Calculated properties

Within r2SCAN, Mg3Ru2In2 in R-3m, no. 166 is found to have a bulk elastic modulus of 90 GPa.

VP in I41md, no. 109 was studied in optB86b-vdW, where its bulk elastic modulus equals 183 GPa.

Mo3Al4 in I4/mmm was studied in r2SCAN, where its bulk elastic modulus equals 165 GPa.

Within PET-OMAD-S (machine-learned potential), ReSTe in F-43m is found to have a bulk elastic modulus of 85 GPa.

Sn6GeSi3 in R3m was studied in PET-OMAD-S (machine-learned potential), where its bulk elastic modulus equals 51 GPa.

Within PET-OMat-S (machine-learned potential), CoAl4Ni2Cu in P4mm, no. 99 is found to have a bulk elastic modulus of 148 GPa.

Within rev-vdW-DF2, O1-NiO2 in P-3m1, no. 164 (relaxed from P-3m1) is found to have a bulk elastic modulus of 73 GPa.

ReMo3S7Se in P3m1, no. 156 was studied in r2SCAN+D3(BJ), where its bulk elastic modulus equals 51 GPa.

Li2ZnSi in F-43m was studied in vdW-DF-cx, where its bulk elastic modulus equals 52 GPa.

Within HSE06, WNi2 in I4/mmm, no. 139 (constrained to the NbNi2 lattice) is found to have a bulk elastic modulus of 208 GPa.

FrK2NbO4 in I-42m, no. 121 was studied in PBEsol, where its bulk elastic modulus equals 32 GPa.

Within HSE06, NbIrSi in F-43m, no. 216 (constrained to the NbIrGe lattice) is found to have a bulk elastic modulus of 195 GPa.

Within rVV10, C14H20MnN2S10 in P-1, no. 2 is found to have a bulk elastic modulus of 13 GPa.

Within PBEsol, Fe2Mn in C2/m, no. 12 is found to have a bulk elastic modulus of 233 GPa.

Within LDA, TaCrIrNi in Pmmm, no. 47 is found to have a bulk elastic modulus of 296 GPa.

MnFe2Pt2Ni5 in P4mm, no. 99 was studied in PET-OMat-S (machine-learned potential), where its bulk elastic modulus equals 183 GPa.